Computed values

Compound  Symmetry  System  Theory  Remark  Result
tetragonal calcium nickel silicide CaNi$_4$Si$_2$  I4/mcm  (101) surface plane, film 5.1 angstroms in thickness  PET-OMat-S (machine-learned potential)  doubtful: the cells may differ in a second way, such as a distortion that only some of them made, so their differences needn't come from the stated change  surface energy 1.32 J/m²
BaMo3Se3  P63/m  -  DFT (PBEsol)  -  density of states within about 0.4 eV of the Fermi level 0.462 states/eV per atom
monoclinic zirconium vanadium telluride ZrV$_2$Te$_6$  C2/m  2D form, 1L nanosheet  r²SCAN+D3(BJ)  doubtful: the cells may differ in a second way, such as a distortion that only some of them made, so their differences needn't come from the stated change  net moment 0.32 μB per atom
monoclinic ordered AlAs$_{0.25}$P$_{0.25}$Sb$_{0.5}$  P2/m  -  HSE06 hybrid DFT  -  theoretical band gap 0.00 eV